{"compound": "Co3AgAl4", "space_group": "Im-3m", "method": "DFT (PBEsol)", "computed band gap [eV]": 0.00}
{"compound": "MnFeGe", "space_group": "Pmmn", "system": "+2.4% biaxial strain in the (001) plane, other dimensions held", "method": "r2SCAN meta-GGA", "computed band gap [eV]": 0.00}
{"compound": "Ti2MoNi", "space_group": "Fm-3m", "method": "DFT (PBEsol)", "computed band gap [eV]": 0.00}
{"compound": "MgAg2SiTe4", "space_group": "I-42m", "system": "-1.5% uniaxial strain along [110]", "method": "r2SCAN+D3(BJ)", "computed band gap [eV]": 0.98}
{"compound": "Hg3CdS4", "space_group": "Amm2", "system": "on the lattice of Hg3ZnS4", "method": "DFT (PBEsol)", "computed band gap [eV]": 0.00}
{"compound": "ZrTaSe2Te2", "space_group": "P-3m1", "system": "at 2 GPa", "method": "r2SCAN+rVV10+SOC", "computed band gap [eV]": 0.00}
{"compound": "CoPtCu5", "space_group": "R3m", "method": "TM", "computed band gap [eV]": 0.00}
{"compound": "CoHgF2", "space_group": "R-3m", "system": "spins tetrahedral", "method": "DFT-LDA", "computed band gap [eV]": 0.00}
{"compound": "α-SnS", "space_group": "Pnma", "system": "-0.8% biaxial strain in the (001) plane", "method": "TASK", "computed band gap [eV]": 1.71, "experimental value": "unstrained SnS (orthorhombic, Pnma): band gap = 1.08 eV (single crystal, 300 K, indirect, optical absorption)"}
{"compound": "MoMnAs", "space_group": "P4/nmm", "method": "HISS", "computed band gap [eV]": 0.00}
{"compound": "HfV6Mn2", "space_group": "C2/m", "method": "HSE06 hybrid DFT", "computed band gap [eV]": 0.00}
{"compound": "Ag4Ga4S6TeSe", "space_group": "P1", "method": "optB88-vdW", "computed band gap [eV]": 0.91}